tetragonal FeCoRh4Ga2 (P4/mmm, No. 123) by r²SCAN => energy of formation -0.49 eV/atom
tetragonal La2MoC2 (P42/mnm, No. 136) by r²SCAN => energy of formation -0.27 eV/atom
monoclinic Ta5Mo3 (C2/m, No. 12) by r²SCAN => energy of formation -0.16 eV/atom
Yb3Pd2Ga9 (Immm) by r²SCAN => energy of formation -0.66 eV/atom
rhombohedral Sc2MgHfRh4 (R-3m, No. 166) by r²SCAN => energy of formation -0.98 eV/atom
Nb2V3B6 (Cmmm) by r²SCAN => energy of formation -0.81 eV/atom
monoclinic Sr2PbPuO6 (P21/c, No. 14) by r²SCAN+U => energy of formation -2.67 eV/atom
orthorhombic ScHfGa4 (Immm, No. 71) by r²SCAN => energy of formation -0.50 eV/atom